DFT results

Formula	Case	Theory	Remark	Result
amorphous oxide of In and Zn in the atomic ratio 2:1	O atom (bonded to 2 In and 2 Zn at 1.96 to 2.20 Å), pristine structure from quench run 5	r²SCAN	such values missed their lab check; a learned potential made the glass; the sign means little, as η is near 1	¹⁷O quadrupolar coupling constant C_Q 1.93 MHz; η (EFG) 0.93
amorphous oxide of In and Ga in the atomic ratio 1:5	O atom (bonded to 1 In and 2 Ga; 1.97 Å from the defect) at an O vacancy (charge +2; the missing O was bonded to 3 Ga; nearest metals Ga at 2.1 Å, Ga at 2.3 Å, Ga at 2.7 Å, Ga at 2.7 Å and Ga at 3.8 Å)	HSE06 on r2SCAN geometries	such values missed their lab check; a learned potential made the glass	¹⁷O quadrupolar coupling constant C_Q 5.22 MHz